Crystal & System & Method & Remark & log10 of the reaction probability at 250 °C \\
\hline
TiN(100) (clean surface) & reaction C4H7O* + H2O → butanal + OH* at a full inhibitor layer of butanal (bound by butanal → C4H7O* + ½ H2; 5.6 per nm²), 1.78 nm² cell, gas at 10 Pa & transition-state theory on optB88-vdW//r²SCAN+rVV10 & r2SCAN+rVV10 missed its lab check on layers' densities and losses & -0.1 \\